## NbSiC2 in #160
PBE results
lowest Γ-point phonon frequency excluding acoustic modes (imaginary reported as negative): 141.8 1/cm

## TaMoS4 in #59
LDA results
lowest Γ-point phonon frequency excluding acoustic modes (imaginary reported as negative): 27.33 1/cm

## MnFeNi in I4mm
MEAM (force field) results
lowest Γ-point phonon frequency excluding acoustic modes (imaginary reported as negative): 133.3 1/cm

## SnGeS4 in #10
PBE+D3(BJ) results
lowest Γ-point phonon frequency excluding acoustic modes (imaginary reported as negative): 83.30 1/cm